DFT results

tetragonal GaAl$_2$P$_2$Sb (I$\bar{4}$m2, tetragonal), P = 3 GPa by HSE06 => calculated band gap 1.54 eV
AuInTe2 (P1) by PBEsol (remark: doubtful) => ε$_∞$ (isotropic average) 16.00, n$_∞$ (orientational average) 4.000; vs measured: AuInTe2 (chalcopyrite, I-42d): refractive index = 3.3 (film, at 650 nm)